Simulation summary

Li$_{5}$AuO$_{2}$Te in P4/mmm, No. 123 / PET-OMAD-S (machine-learned potential) / elastic constant C44 10.32 GPa / Poisson's ratio (Hill average) 0.339 / longitudinal speed of sound in a polycrystal 3.791 km/s / transverse speed of sound in a polycrystal 1.872 km/s / elastic Debye temperature 254.5 K
Ga$_{2}$PbBr$_{6}$ in R3, No. 146 / SevenNet-0+D3(BJ) (machine-learned potential) / elastic constant C44 3.97 GPa / Poisson's ratio (Hill average) 0.365
Cd$_{3}$SnTe$_{4}$ in I$\bar{4}$2m, No. 121 / PET-OMat-S (machine-learned potential) (remark: doubtful: the cell is unstable against strain in DFT) / elastic constant C44 6.00 GPa / Poisson's ratio (Hill average) 0.406 / longitudinal speed of sound in a polycrystal 2.805 km/s / transverse speed of sound in a polycrystal 1.116 km/s / elastic Debye temperature 111.0 K
AuIn$_{3}$As$_{2}$Te$_{2}$ in P$\bar{4}$m2, No. 115 / PBEsol / elastic constant C44 25.62 GPa / Poisson's ratio (Hill average) 0.341 / longitudinal speed of sound in a polycrystal 3.460 km/s / transverse speed of sound in a polycrystal 1.699 km/s / elastic Debye temperature 182.0 K
Ca$_{2}$BiI in R$\bar{3}$m, No. 166 / PET-MAD-S 1.6 (machine-learned potential) / elastic constant C44 15.86 GPa / Poisson's ratio (Hill average) 0.249 / longitudinal speed of sound in a polycrystal 3.053 km/s / transverse speed of sound in a polycrystal 1.764 km/s / elastic Debye temperature 177.3 K
ScZr$_{3}$ in P4/mmm, No. 123 / PET-OMat-S (machine-learned potential) / elastic constant C44 35.44 GPa / Poisson's ratio (Hill average) 0.349 / longitudinal speed of sound in a polycrystal 4.340 km/s / transverse speed of sound in a polycrystal 2.089 km/s / elastic Debye temperature 244.4 K
Zr$_{4}$Al in I4/m, No. 87 / SevenNet-0 (machine-learned potential) / elastic constant C44 11.15 GPa / Poisson's ratio (Hill average) 0.447 / longitudinal speed of sound in a polycrystal 4.334 km/s / transverse speed of sound in a polycrystal 1.345 km/s / elastic Debye temperature 163.3 K
TiCuGa$_{2}$ in P4/mmm, No. 123 / PET-OMAD-S (machine-learned potential) / elastic constant C44 57.94 GPa / Poisson's ratio (Hill average) 0.287 / longitudinal speed of sound in a polycrystal 5.035 km/s / transverse speed of sound in a polycrystal 2.751 km/s / elastic Debye temperature 378.7 K